DFT results

[WC] InGaAl₈As₄Bi₆ (Pm): formation energy from the elements = -0.1 eV/atom
[DD-RSH-CAM] C₄H₂N₄S₄ (C2/c), under 3 GPa: theoretical direct gap Eg,dir = 5.444 eV
[PET-MAD-S 1.6 (machine-learned potential)] Ba₃Mg₄Zn₂Sb₆ (P31m): V/N = 31 Å³/atom
[PBEsol] HgBe4SeTe4 (Cm), at 4.5 GPa: V/N = 21 Å³/atom